First-principles data

Tb2Pd2In (#127) was studied in r2SCAN meta-GGA, where its superconducting Tc at mu* = 0.10 in the absence of 4f moments equals 0.43 K and its superconducting Tc at mu* = 0.16 in the absence of 4f moments equals 0.00 K.
Dy5Ni2Sb (#140) was studied in r2SCAN meta-GGA, where its superconducting Tc at mu* = 0.10 in the absence of 4f moments equals 2.5 K and its superconducting Tc at mu* = 0.16 in the absence of 4f moments equals 1.3 K.
Within r2SCAN meta-GGA, PrRh3C (#221) is found to have a superconducting Tc at mu* = 0.10 in the absence of 4f moments of 0.00 K and a superconducting Tc at mu* = 0.16 in the absence of 4f moments of 0.00 K.
HoCuGe (#186) was studied in r2SCAN meta-GGA, where its superconducting Tc at mu* = 0.10 in the absence of 4f moments equals 0.00 K and its superconducting Tc at mu* = 0.16 in the absence of 4f moments equals 0.00 K.
Within r2SCAN meta-GGA, PrNiGe2 (Cmcm) is found to have a superconducting Tc at mu* = 0.10 in the absence of 4f moments of 0.67 K and a superconducting Tc at mu* = 0.16 in the absence of 4f moments of 0.00 K.
SmRh3C (#221) was studied in r2SCAN meta-GGA, where its superconducting Tc at mu* = 0.10 in the absence of 4f moments equals 0.00 K and its superconducting Tc at mu* = 0.16 in the absence of 4f moments equals 0.00 K.
Li2Nd2Si3 (#63) was studied in r2SCAN meta-GGA, where its superconducting Tc at mu* = 0.10 in the absence of 4f moments equals 0.00 K and its superconducting Tc at mu* = 0.16 in the absence of 4f moments equals 0.00 K.
Dy3Ni6Al2 (#229) was studied in r2SCAN meta-GGA, where its superconducting Tc at mu* = 0.10 in the absence of 4f moments equals 0.19 K and its superconducting Tc at mu* = 0.16 in the absence of 4f moments equals 0.00 K.
Within r2SCAN meta-GGA, HoRuGa3 (Pm-3m) is found to have a superconducting Tc at mu* = 0.10 in the absence of 4f moments of 0.62 K and a superconducting Tc at mu* = 0.16 in the absence of 4f moments of 0.00 K.
Within r2SCAN meta-GGA, Nd5Ir2 (#15) is found to have a superconducting Tc at mu* = 0.10 in the absence of 4f moments of 3.3 K and a superconducting Tc at mu* = 0.16 in the absence of 4f moments of 1.8 K.
PrZn2Al2 (I4/mmm) was studied in r2SCAN meta-GGA, where its superconducting Tc at mu* = 0.10 in the absence of 4f moments equals 0.00 K and its superconducting Tc at mu* = 0.16 in the absence of 4f moments equals 0.00 K.
Within r2SCAN meta-GGA, NdCuAl3 (I4mm) is found to have a superconducting Tc at mu* = 0.10 in the absence of 4f moments of 0.00 K and a superconducting Tc at mu* = 0.16 in the absence of 4f moments of 0.00 K.
HoVB4 (Pbam) was studied in DFT (PBEsol), where its superconducting Tc at mu* = 0.10 in the absence of 4f moments equals 0.00 K and its superconducting Tc at mu* = 0.16 in the absence of 4f moments equals 0.00 K.
ErPdAl (P-62m) was studied in r2SCAN meta-GGA, where its superconducting Tc at mu* = 0.10 in the absence of 4f moments equals 1.2 K and its superconducting Tc at mu* = 0.16 in the absence of 4f moments equals 0.33 K.
Within r2SCAN meta-GGA, TmPdIn (#189) is found to have a superconducting Tc at mu* = 0.10 in the absence of 4f moments of 2.5 K and a superconducting Tc at mu* = 0.16 in the absence of 4f moments of 1.1 K.
Within r2SCAN meta-GGA, DyAuIn (#189) is found to have a superconducting Tc at mu* = 0.10 in the absence of 4f moments of 0.00 K and a superconducting Tc at mu* = 0.16 in the absence of 4f moments of 0.00 K.
Er4Ni2InGe4 (#12) was studied in r2SCAN meta-GGA, where its superconducting Tc at mu* = 0.10 in the absence of 4f moments equals 0.00 K and its superconducting Tc at mu* = 0.16 in the absence of 4f moments equals 0.00 K.
Heusler DyCu2In was studied in r2SCAN meta-GGA, where its superconducting Tc at mu* = 0.10 in the absence of 4f moments equals 0.15 K and its superconducting Tc at mu* = 0.16 in the absence of 4f moments equals 0.00 K.
Within r2SCAN meta-GGA, Dy3SnC (#221) is found to have a superconducting Tc at mu* = 0.10 in the absence of 4f moments of 0.00 K and a superconducting Tc at mu* = 0.16 in the absence of 4f moments of 0.00 K.
Pr2Ni2Sn (Immm) was studied in r2SCAN meta-GGA, where its superconducting Tc at mu* = 0.10 in the absence of 4f moments equals 0.96 K and its superconducting Tc at mu* = 0.16 in the absence of 4f moments equals 0.25 K.
Within r2SCAN meta-GGA, SmAu2Si2 (#139) is found to have a superconducting Tc at mu* = 0.10 in the absence of 4f moments of 0.25 K and a superconducting Tc at mu* = 0.16 in the absence of 4f moments of 0.00 K.
NdPdP (#194) was studied in r2SCAN meta-GGA, where its superconducting Tc at mu* = 0.10 in the absence of 4f moments equals 0.00 K and its superconducting Tc at mu* = 0.16 in the absence of 4f moments equals 0.00 K.
Within r2SCAN meta-GGA, Ho2Ni2Pb (#65) is found to have a superconducting Tc at mu* = 0.10 in the absence of 4f moments of 0.44 K and a superconducting Tc at mu* = 0.16 in the absence of 4f moments of 0.00 K.
Within r2SCAN meta-GGA, Pr3TiSb5 (#193) is found to have a superconducting Tc at mu* = 0.10 in the absence of 4f moments of 0.73 K and a superconducting Tc at mu* = 0.16 in the absence of 4f moments of 0.13 K.